First-principles data

The reaction Si-O + H2O → Si-OH + H-O of one molecule with one Si-O bond in amorphous Al2SiO5 (at one 1.61 Å bond picked for a low transition state, with the attacked Si bonded to 4 O, and the leaving O to 1 Si and 1 Al at an angle of 122° to the bond, at the transition state) was studied in r²SCAN+rVV10 (remark: a learned potential made the glass; other bonds change too; the attacked bond doesn't fully break), where its Bader charge on Si at the site of attack equals 3.24 e, its Bader charge on the leaving O atom equals -1.56 e, its partial charge (Bader) on the molecule's O equals -1.41 e and its Bader charge on the transferred H atom equals 0.65 e.
Within r²SCAN+rVV10//rev-vdW-DF2, acetylacetonate adsorbed on Ir(211) (1.09 nm² cell, acac: acetylacetonate) (remark: not checked against measurements) is found to have an average formation energy per adsorbate at a coverage of 0.9 nm⁻², relative to gas-phase CH4, H2O and H2 of 3.51 eV, an average formation energy per adsorbate at a coverage of 1.8 nm⁻², relative to gas-phase CH4, H2O and H2 of 3.57 eV, an average formation energy per adsorbate at a coverage of 2.7 nm⁻², relative to gas-phase CH4, H2O and H2 of 3.94 eV and an average formation energy per adsorbate at a coverage of 3.7 nm⁻², relative to gas-phase CH4, H2O and H2 of 4.56 eV.
Within DFT (r2SCAN), an O atom (bonded to 4 In and 1 Zn; 2.74 Å from the defect) at an O vacancy holding one H (charge -1; as H on metal; the missing O was bonded to 2 In and 1 Ga; nearest metals Ga at 1.5 Å, In at 1.8 Å, In at 2.3 Å, Zn at 3.1 Å and Zn at 3.2 Å) in InGaZnO4 quenched into the amorphous state at 3 K ps⁻¹ (remark: such values missed their lab check; a learned potential made the glass; it may ionize in a larger cell; metals trap two of the electrons, and in HSE06 such forms are almost never as stable as charge +1) is found to have a nuclear quadrupole coupling constant C_Q of ¹⁷O of 2.72 MHz and an electric-field-gradient (EFG) asymmetry η of 0.23.
a T-phase (P42/nmc) HfO2 (101) film with 5 layers of metal ions and vacuum on both sides (each surface loses 1 O per 45 Å² cell and gains 2 Cl per O lost, hkl referred to a 3.6 × 3.6 × 5.2 Å cell) was studied in r²SCAN+rVV10 (remark: not checked against measurements), where its effective co-ordination number of cation layer 1, counting inwards from each face and averaging the two equals 6.0, its effective co-ordination number of cation layer 2, counting inwards from each face and averaging the two equals 6.7 and its effective co-ordination number of cation layer 3, counting inwards from each face and averaging the two equals 6.8.
Within r²SCAN ΔSCF on r²SCAN+rVV10 geometries, a C atom (bonded to 3 H and Si; one of 3 alike) of intact adsorbed trimethyl(pyrrolidino)silane on dried amorphous SiO2 substrate with exposed, strained silicon sites and 1.4 × 10¹⁴ free OH groups per cm² (coverage 0.69 × 10¹⁴ cm⁻²) (remark: not checked against measurements; one small patch, and a learned potential made the glass; the surface is metastable, as it has a lower form) is found to have a core-level C 1s binding-energy shift (relative to C bonded to 3 H and Si in gaseous SiMe3(NC4H8)) of 0.87 eV, an initial-state part of the C 1s shift (relative to C bonded to 3 H and Si in gaseous SiMe3(NC4H8)) of 1.61 eV and a final-state (screening) part of the C 1s shift (relative to C bonded to 3 H and Si in gaseous SiMe3(NC4H8)) of -0.74 eV.
SiH3F adsorbed on Co/Si-terminated CoSi(100) was studied in detailed balance with unit sticking on rev-vdW-DF2 (remark: this method missed its lab check on binding energies; some starts fell apart, so it may be short-lived), where its log10 of the thermal desorption rate constant k_des in s⁻¹ at 200 °C equals 4.0, its log10 of the thermal desorption rate constant k_des in s⁻¹ at 300 °C equals 6.0 and its log10 of the thermal desorption rate constant k_des in s⁻¹ at 400 °C equals 7.4.
Within DD-PBE0 on HSE06 geometries, a Fe-on-Si substitution in sinoite (Si2N2O) (charge -2, spin 2, about C1 symmetry, nucleus: N with 2 Si at 1.64 Å and 1 Fe at 1.98 Å, 1.98 Å from the atom with the most spin) is found to have an a_iso(¹⁴N) of 2.22 MHz, a ¹⁴N anisotropic hyperfine constant b (A∥ = a + 2b) of 0.56 MHz, a ¹⁴N quadrupole coupling constant e²qQ/h of 1.08 MHz and an integrated spin magnetization in the atom's Voronoi volume of 0.049 electrons.
the reaction Al(CH3)3(g) + 1/3 [CuCl]3(g) → Cu(s) + Al(CH3)2Cl(g) + CH3(g) was studied in optB88-vdW//rev-vdW-DF2 (remark: this method missed its lab check, putting depositions too far uphill), where its reaction energy without zero-point or thermal corrections equals 0.34 eV, its thermodynamic driving force as ΔG of reaction at 200 °C, each gas at 1 bar equals -0.14 eV, its thermodynamic driving force as ΔG of reaction at 300 °C, each gas at 1 bar equals -0.23 eV and its thermodynamic driving force as ΔG of reaction at 400 °C, each gas at 1 bar equals -0.31 eV.
A full inhibitor layer of bis(dimethylamino)dimethylsilane (bound by SiMe2(NMe2)2 + H* → SiC4H12N* + C2H7N) on TiN(111), with a full layer of O in the places of the next N, and H on one O in three (1.62 nm² cell, 1.8 molecules per nm²) was studied in r²SCAN+rVV10 (remark: sensitive to the site; some protons have moved; this layer may not form), where its average Si-O bond length to the surface equals 1.66 Å, its average Bader partial charge of the largest surface-bound fragment of a molecule equals 1.39 e and its shift in the slab cell's dipole moment on inhibitor coverage, relative to the uninhibited surface (positive end towards vacuum counted as positive) equals 1.03 e Å.
gaseous CoCl2(PMe3)⁻ (triplet, anion of: dichloro(trimethylphosphine)cobalt) was studied in ωB97X-D3(BJ), where its Co Hirshfeld charge equals -0.07 e, its lowest net atomic charge on Cl from Hirshfeld population analysis equals -0.49 e, its maximum Cl partial atomic charge (Hirshfeld) equals -0.47 e, its Hirshfeld charge on the trimethylphosphine ligand equals 0.03 e, its Hirshfeld N_α − N_β for the Co atom equals 1.90 and its spin population (Hirshfeld) of each chlorine atom equals 0.05.
Within r²SCAN-D4//ωB97X-D3(BJ), the gas-phase dissociative ionization e⁻ + IrCp(CO)(CNMe) → Ir(CO)(CNMe)⁺ + Cp + 2 e⁻ (CNMe: methyl isocyanide) (remark: not checked against measurements; a ground state's spin is unsure) is found to have an E_th (thermochemical, 0 K) of 11.31 eV.
a V_O–2H complex near the a-SiO2/a-InGaZnO4 interface in model 2 (distance from interface 2 into the amorphous SiO2: 0.5 Å) was studied in DFT (r2SCAN) (remark: one site in one model; the passivant doesn't stay bonded at the defect; includes a wider rearrangement of the stack; the same calculation in HSE06 missed its lab check), where its thermodynamic charge-state transition energy (+4/+2) measured from the valence band top of amorphous InGaZnO4 equals 0.76 eV.